Computed values

When the (100) surface plane of BaI$_4$ [#2] (film thickness 11.5 Å) is calculated with PBEsol, the CBM depth below vacuum is 4.33 eV. We ran r²SCAN on a (11$\bar{2}$0)-oriented slab of MgSn$_2$As$_2$ (film thickness ~8 Å, plane indexed on the ordered lattice, Pb replacing the outermost Sn atoms) and found that its CBM depth below vacuum is 4.19 eV. We ran BEEF-vdW on the (010) surface plane of ScSbTe$_3$ [#62] (film thickness 4.2 Å) and found that its CBM depth below vacuum is 4.50 eV. When a (010) film of Ca2MnO4 (about 14 Å thick (on the ordered crystal's own axes), with Mg for the outermost Ca) is calculated with PBEsol, the CBM depth below vacuum is 4.61 eV. When the (100) surface of Pb4SnTe5 [Immm] (4.5 Å film) is calculated with HSE03, the CBM depth below vacuum is 3.45 eV. We ran HSE06 on the (101) surface of KGaPo2 [I4/mcm] (8.2 Å film) and found that its CBM depth below vacuum is 3.19 eV. When the (11$\bar{2}$0) surface plane of MgCd$_2$HgTe$_4$ [#156] (film thickness 4.6 Å) is calculated with HSE06, the CBM depth below vacuum is 3.10 eV. When the (11$\bar{2}$0) surface plane of Ga$_4$AlP$_3$As$_2$ [#160] (film thickness 3.9 Å) is calculated with TM, the CBM depth below vacuum is 3.68 eV. We ran N12-SX on the (010) surface plane of SnSi$_3$ [#44] (H-terminated 6.6 Å slab) and found that its CBM depth below vacuum is 3.23 eV. We ran HSE03+SOC on the (010) surface plane of Cs$_2$Li$_3$I$_5$ [#12] (film thickness 7.0 Å) and found that its CBM depth below vacuum is 1.65 eV. When the (100) surface plane of GeSi$_3$ [#115] (H-terminated 9.7 Å slab) is calculated with r²SCAN, the CBM depth below vacuum is 3.50 eV. We ran r²SCAN on the (001) surface plane of Y$_2$PbTe$_4$ [#12] (film thickness 13.6 Å) and found that its CBM depth below vacuum is 4.97 eV.